Simulation summary

Formula	Space group	Case	Functional	Remark	Result
Y+Nb co-substituted ZrO$_{2}$ with the tetragonal P42/nmc structure (cation-site fractions: 6.25% Y, 6.25% Nb)	-	in-plane lattice fixed to the polar phase's (001) plane at 0% biaxial strain, most stable orientation of this phase, one Zr$_{28}$Y$_{2}$Nb$_{2}$O$_{64}$ special quasirandom structure	r2SCAN+rVV10	-	volume per cation site 34.02 Å³; mean in-plane stress (positive if tensile) 0.6 GPa
HfO$_{2}$(001) (monoclinic, clean surface)	-	C atom (in C5H7O2; bonded to O and 2 C; one of 2 alike) of reacted acetylacetone (enol) (split into C5H7O2 (on Hf) and H (on O)), surface concentration Γ = 0.95 nm⁻²	r2SCAN+rVV10	the surface is metastable, as it has a lower form; other products may be lower	bond length C-O 1.29 Å; shortest bond length C-C 1.39 Å; longest bond length C-C 1.49 Å; height above the adsorbate-free surface's top heavy atom 2.1 Å
amorphous In-Ga-Zn oxide (In:Ga:Zn = 3:1:1)	-	In atom (bonded to 5 O; to 6 O without the defect; 2.63 Å from the defect) at interstitial H (charge +1; as a hydroxyl; nearest metals Ga at 2.6 Å, In at 2.6 Å, In at 2.6 Å, In at 3.0 Å and Zn at 3.2 Å)	DFT (r2SCAN)	not checked against measurements; a learned potential made the glass; without the cell's charged background, about 0.2 eV higher per unit of positive charge; with the core hole its sign may differ	initial-state In 1s binding-energy shift (relative to its element's mean in the defect-free film) 0.18 eV; initial-state In 1s binding-energy shift (relative to the same atom without the defect) 0.17 eV
single gas-phase pair of neutral Se and Xe atoms	-	lowest-lying state found, measured from the free-atom dissociation limit	scalar-relativistic ωB97M-V	not checked against measurements	interaction energy (1.3 Å apart) 71.73 eV; interaction energy (1.4 Å apart) 49.09 eV; interaction energy (1.5 Å apart) 33.33 eV; interaction energy (1.6 Å apart) 22.42 eV; interaction energy (1.8 Å apart) 9.851 eV; interaction energy (2 Å apart) 4.170 eV
beta-Si3N4	P63/m	Fe on Si's site, charge -2, spin 2, about Cs symmetry, nucleus: Si with 4 N at 1.65 to 1.76 Å, 3.02 Å from the atom with the most spin, mean of 2 alike	DD-PBE0 on HSE06 geometries	the isotropic part lacks core polarization	isotropic ²⁹Si hyperfine coupling a -1.34 MHz; axial ²⁹Si hyperfine coupling b (A∥ = a + 2b) -0.58 MHz
aqueous Si(OH)$_{2}$O(SiH$_{2}$O) + HF ring-opening reaction (Si–O scission at Si(OH)$_{2}$-O, cluster model of strained SiO$_{2}$)	-	extra explicit waters: 3, etchant: 1 M, mechanism: associative	ωB97M-V/SMD//B3LYP-D4	this method missed its lab check; the change with temperature is unreliable	Gibbs energy barrier at 80 °C (largest rise from the reactants or any minimum reached first) 39.8 kJ/mol; log10 of the Eyring rate per bond in s⁻¹ (80 °C, 1 mol/L of etchant) 7.0
gaseous AlH2(NHtBu)	-	name: (tert-butylamido)dihydridoaluminium	ωB97X-D3(BJ)	-	zero-point energy 4.165 eV
hydroxylated α-Al$_{2}$O$_{3}$(0001) with 15.3 bridging OH/nm²	-	reaction O-H* + CoCp2 → O-Co(C5H5)* + CpH (first ligand exchange), cell cross-section 1.37 nm² parallel to the surface	RPBE//r2SCAN+rVV10	not checked against measurements; includes a rearrangement after desorption; its electronic state is in doubt	desorption energy of the gaseous product -1.43 eV